Simulation summary

At the r2SCAN+D3(BJ)-ATM level, a CdZn4S3Te2(010) slab (space group Imm2) (slab thickness = 8.1 Å) shows an ionization energy of 5.1 eV.
At the PBEsol level, a CuCdAlS3(010) slab (space group Cm) (slab thickness = 7.6 Å) shows an ionization energy of 5.5 eV.
According to GAM, a K2TeSe3(001) slab (space group P21/c) (slab thickness = 12.5 Å) has an ionization energy of 5.1 eV.
According to HISS+SOC, the (11-20) surface of HgBiAs (space group P3m1) (8.2 Å film) (remark: doubtful: this k-mesh is coarse for a metal) has an ionization energy of 4.7 eV.
According to LDA, a Zn5STe4(100) slab (space group Imm2) (slab thickness = 8.4 Å) has an ionization energy of 5.5 eV.
According to HISS, a two-dimensional crystal of Pd2SeS3 (space group Pc) (1L nanosheet) has an ionization energy of 6.4 eV.
According to HISS, a BaCdS2(001) slab (space group Pnma) (slab thickness = 13.8 Å) has an ionization energy of 6.8 eV.
At the PBEsol level, a LaSnSbO6(11-20) slab (space group P312) (slab thickness = 10.7 Å) shows an ionization energy of 6.9 eV.
According to HSE06, a tripotassium vanadate(100) slab (space group I-42m) (slab thickness = 5.6 Å) has an ionization energy of 4.6 eV.
According to PBEsol, a sheet of ZrS2 has an ionization energy of 6.4 eV.
At the HSE06 level, a neutral Se vacancy defect in a sheet of In2SeS (32 atoms per supercell) (remark: doubtful) shows an ionization energy of 6.0 eV.
According to HSE06, the (11-20) surface of B4PAsSb2 (space group R3m) (7.0 Å film) has an ionization energy of 5.5 eV.
At the N12-SX level, the (001) surface of Li2TeS3 (space group P21/c) (7.7 Å film) shows an ionization energy of 5.9 eV.
At the LDA level, a BeCN2(110) slab (space group I-42d) (slab thickness = 5.4 Å) shows an ionization energy of 6.6 eV.
At the r²SCAN level, a calcium nitride(100) slab (space group C2/m) (slab thickness = 12.1 Å) shows an ionization energy of 2.6 eV.
According to LDA, a KBiO2(100) slab (space group C2/c) (slab thickness = 6.4 Å) has an ionization energy of 5.2 eV.